Computed values

With HSE06 on r2SCAN geometries, we obtain for a Ga atom (bonded to 4 O; 2.84 Å from the defect) at an O vacancy (charge +2; the missing O was bonded to 3 Ga and 1 Zn; nearest metals Ga at 1.9 Å, Ga at 2.3 Å, Zn at 2.5 Å, Ga at 2.8 Å and Ga at 3.0 Å) in gallium zinc oxide (amorphous, 5 Ga per 1 Zn) (remark: such values missed their lab check; a learned potential made the glass; includes a lasting rearrangement of the glass) a quadrupole coupling C_Q of ⁷¹Ga of 15.5 MHz.
With r2SCAN with semicore states, we obtain for a Ga atom (bonded to 4 O at 1.84 to 1.89 Å) (the lower in coupling of 2 such) in amorphous-phase Ga2O3 (defect-free, quenched sample 7) (remark: such values missed their lab check; a learned potential made the glass) a quadrupole coupling C_Q of ⁷¹Ga of -5.9 MHz.
With HSE06 on r2SCAN geometries, we obtain for a Ga atom (neighbours O at 1.83, 1.84 and 1.86 Å; H at 1.63 Å; nearest metal Ga at 2.84 Å; 1.63 Å from the defect) at an O vacancy holding one H (charge +1; as H on metal; the missing O was bonded to 2 In and 2 Ga; nearest metals Ga at 1.9 Å, In at 2.1 Å, In at 2.3 Å, Ga at 2.5 Å and Ga at 3.7 Å) in indium gallium oxide (amorphous, 1 In per 2 Ga) (remark: such values missed their lab check; a learned potential made the glass; the structure isn't a minimum in HSE06) a quadrupole coupling C_Q of ⁷¹Ga of 23.9 MHz and a field-gradient asymmetry η of 0.53.
With LAK on r2SCAN geometries, we obtain for a Ga atom (bonded to 5 O; 2.45 Å from the defect) at interstitial H (charge -1; as a hydroxyl; nearest metals Ga at 2.3 Å, Ga at 2.5 Å, Ga at 2.5 Å, Ga at 2.9 Å and In at 3.3 Å) in amorphous InGaZnO_x (In/Ga/Zn molar ratio 1/4/1) (remark: such values missed their lab check; a learned potential made the glass; metals trap two of the electrons, and in HSE06 such forms are almost never as stable as charge +1; includes a lasting rearrangement of the glass; the sign means little, as η is near 1) a quadrupole coupling C_Q of ⁷¹Ga of -23.6 MHz.
With LAK on r2SCAN geometries, we obtain for a Ga atom (bonded to 4 O; to 5 O without the defect; 2.38 Å from the defect) at an O vacancy holding two H (charge 0; as two H on metals; the missing O was bonded to 3 In and 1 Ga; nearest metals In at 1.9 Å, In at 2.1 Å, Ga at 2.4 Å, In at 2.5 Å and In at 3.9 Å) in indium gallium oxide (amorphous, 1 In per 1 Ga) (remark: such values missed their lab check; a learned potential made the glass) a quadrupole coupling C_Q of ⁷¹Ga of 26.9 MHz.
With HSE06 on r2SCAN geometries, we obtain for a Ga atom (bonded to 4 O; 2.66 Å from the defect) at interstitial H (charge -1; as a hydroxyl; nearest metals Zn at 2.2 Å, Zn at 2.4 Å, Zn at 2.4 Å, Zn at 2.5 Å and Zn at 2.6 Å) in gallium zinc oxide (amorphous, 1 Ga per 2 Zn) (remark: such values missed their lab check; a learned potential made the glass; metals trap two of the electrons, and in HSE06 such forms are almost never as stable as charge +1; includes a lasting rearrangement of the glass) a quadrupole coupling C_Q of ⁷¹Ga of 16.0 MHz.
Calculations on a Ga atom (bonded to 5 O; 3.99 Å from the defect) at interstitial H (charge -1; as a hydroxyl; nearest metals Ga at 2.5 Å, In at 2.7 Å, In at 2.9 Å, In at 2.9 Å and In at 3.0 Å) in amorphous In-Ga-Zn oxide (In:Ga:Zn = 3:2:1) with LAK on r2SCAN geometries (remark: such values missed their lab check; a learned potential made the glass; it may ionize in a larger cell; metals trap two of the electrons, and in HSE06 such forms are almost never as stable as charge +1; includes a lasting rearrangement of the glass) yield a quadrupole coupling C_Q of ⁷¹Ga of 17.8 MHz.
Calculations on a Ga atom (bonded to 4 O; to 5 O without the defect; 2.59 Å from the defect) at an O vacancy with one H 4.1 Å away (charge +1; as H on metal; the missing O was bonded to 3 Ga; the metals nearest to the vacant site are Ga at 2.2 Å, Ga at 2.6 Å, Ga at 2.9 Å, Ga at 3.1 Å and Ga at 3.1 Å) in amorphous In-Ga oxide (In:Ga = 1:5) with HSE06 on r2SCAN geometries (remark: such values missed their lab check; a learned potential made the glass) yield a quadrupole coupling C_Q of ⁷¹Ga of 19.0 MHz.
With LAK on r2SCAN geometries, we obtain for a Ga atom (bonded to 4 O; 3.94 Å from the defect) at an O vacancy (charge 0; the missing O was bonded to 2 Ga and 1 Zn; nearest metals Ga at 1.4 Å, Ga at 1.7 Å, Zn at 2.1 Å, Ga at 3.5 Å and Ga at 3.8 Å) in amorphous Ga-Zn oxide (Ga:Zn = 2:1) (remark: such values missed their lab check; a learned potential made the glass) a quadrupole coupling C_Q of ⁷¹Ga of 24.6 MHz.
Calculations on a Ga atom (bonded to 4 O at 1.82 to 1.92 Å) in gallium zinc oxide (amorphous, 1 Ga per 5 Zn) (defect-free, quenched sample 5) with r2SCAN with semicore states (remark: such values missed their lab check; a learned potential made the glass) yield a quadrupole coupling C_Q of ⁷¹Ga of -23.6 MHz.
Calculations on a Ga atom (bonded to 5 O at 1.87 to 2.08 Å) in amorphous InGaZnO_x (In/Ga/Zn molar ratio 1/2/1) (defect-free, quenched sample 7) with LAK on r2SCAN geometries (remark: such values missed their lab check; a learned potential made the glass) yield a quadrupole coupling C_Q of ⁷¹Ga of -19.7 MHz.
Calculations on a Ga atom (neighbours O at 1.90, 1.93, 1.94 and 2.06 Å; H at 1.57 Å; nearest metal Ga at 3.04 Å; 1.57 Å from the defect) at an O vacancy holding one H (charge -1; as H on metal; the missing O was bonded to 1 In and 2 Ga; nearest metals In at 1.5 Å, Ga at 2.1 Å, Ga at 2.1 Å, In at 3.2 Å and Ga at 3.4 Å) in indium gallium oxide (amorphous, 2 In per 1 Ga) with r2SCAN (remark: such values missed their lab check; a learned potential made the glass; the structure isn't a minimum in HSE06; it may ionize in a larger cell; metals trap two of the electrons, and in HSE06 such forms are almost never as stable as charge +1) yield a quadrupole coupling C_Q of ⁷¹Ga of -15.0 MHz and a field-gradient asymmetry η of 0.37.